{"formula": "low-density a-InGaZnO4 model with ρ = 4.75 g·cm⁻³", "case": "O atom (bonded to 1 In and 2 Ga; 2.25 Å from the defect) at interstitial H (charge -1; as H on metal; nearest metals Ga at 1.6 Å, Ga at 2.0 Å, Ga at 2.8 Å, Zn at 3.3 Å and In at 3.4 Å)", "xc": "DFT (r2SCAN)", "remark": "not checked against measurements; a learned potential made the glass; usually not the lowest form at this charge; without the cell's charged background, about 0.2 eV higher per unit of positive charge; with the core hole its sign may differ", "initial-state O 1s core-level shift (CLS) from the mean O binding energy in the defect-free film [eV]": -0.13, "initial-state chemical shift of the O 1s XPS binding energy from the same atom's defect-free value [eV]": -0.21}
{"formula": "amorphous In-Ga-Zn oxide (In:Ga:Zn = 5:1:3)", "case": "O atom (bonded to 2 In and 1 Ga; 3.92 Å from the defect) at interstitial H (charge +1; as a hydroxyl; nearest metals Zn at 2.2 Å, Ga at 2.4 Å, In at 2.5 Å, In at 2.8 Å and In at 2.9 Å)", "xc": "DFT (r2SCAN)", "remark": "not checked against measurements; a learned potential made the glass; without the cell's charged background, about 0.2 eV higher per unit of positive charge; with the core hole its sign may differ", "initial-state O 1s core-level shift (CLS) from the mean O binding energy in the defect-free film [eV]": -0.22, "initial-state chemical shift of the O 1s XPS binding energy from the same atom's defect-free value [eV]": 0.02}
{"formula": "amorphous In-Ga-Zn oxide (In:Ga:Zn = 1:1:2)", "case": "O atom (of a hydroxyl; neighbours Zn at 1.97 Å (which has 4 O), In at 2.13 Å (6 O); H at 0.986 Å; 0.99 Å from the defect) at interstitial H (charge +1; as a hydroxyl; nearest metals Zn at 2.6 Å, In at 2.6 Å, In at 2.8 Å, Zn at 2.8 Å and Ga at 3.0 Å)", "xc": "DFT (r2SCAN)", "remark": "not checked against measurements; a learned potential made the glass; without the cell's charged background, about 0.2 eV higher per unit of positive charge; with the core hole its sign may differ", "initial-state O 1s core-level shift (CLS) from the mean O binding energy in the defect-free film [eV]": 0.41, "initial-state chemical shift of the O 1s XPS binding energy from the same atom's defect-free value [eV]": 0.62}
{"formula": "amorphous oxide with a metal composition of In:Ga:Zn = 4:2:3", "case": "O atom (bonded to 1 In, 1 Ga and 2 Zn; 3.10 Å from the defect) at interstitial H (charge -1; as a hydroxyl; nearest metals Zn at 2.4 Å, Zn at 2.6 Å, Ga at 2.7 Å, In at 2.8 Å and In at 2.8 Å)", "xc": "DFT (r2SCAN)", "remark": "not checked against measurements; a learned potential made the glass; metals trap two of the electrons, and in HSE06 such forms are almost never as stable as charge +1; without the cell's charged background, about 0.2 eV higher per unit of positive charge; with the core hole its sign may differ", "initial-state O 1s core-level shift (CLS) from the mean O binding energy in the defect-free film [eV]": 0.25, "initial-state chemical shift of the O 1s XPS binding energy from the same atom's defect-free value [eV]": 0.15}
{"formula": "amorphous oxide with a metal composition of In:Ga:Zn = 1:3:6", "case": "O atom (of a hydroxyl; neighbours Zn at 1.94 Å (which has 4 O), Zn at 2.03 Å (5 O), Zn at 2.07 Å (4 O); H at 1.020 Å; 1.02 Å from the defect) at interstitial H (charge +1; as a hydroxyl; nearest metals Zn at 2.2 Å, Zn at 2.4 Å, Zn at 2.4 Å, Ga at 2.6 Å and Zn at 2.8 Å)", "xc": "DFT (r2SCAN)", "remark": "not checked against measurements; a learned potential made the glass; includes a lasting rearrangement of the glass; without the cell's charged background, about 0.2 eV higher per unit of positive charge; with the core hole its sign may differ", "initial-state O 1s core-level shift (CLS) from the mean O binding energy in the defect-free film [eV]": 0.74, "initial-state chemical shift of the O 1s XPS binding energy from the same atom's defect-free value [eV]": 1.60}
{"formula": "In2O3 in the amorphous phase", "case": "O atom (bonded to 3 In; 2.98 Å from the defect) at an O vacancy holding one H (charge -1; as H on metal; the missing O was bonded to 3 In; nearest metals In at 1.8 Å, In at 1.9 Å, In at 2.2 Å, In at 3.5 Å and In at 3.5 Å)", "xc": "DFT (r2SCAN)", "remark": "not checked against measurements; a learned potential made the glass; it may ionize in a larger cell; metals trap two of the electrons, and in HSE06 such forms are almost never as stable as charge +1; without the cell's charged background, about 0.2 eV higher per unit of positive charge; with the core hole its sign may differ", "initial-state O 1s core-level shift (CLS) from the mean O binding energy in the defect-free film [eV]": -0.37, "initial-state chemical shift of the O 1s XPS binding energy from the same atom's defect-free value [eV]": -0.27}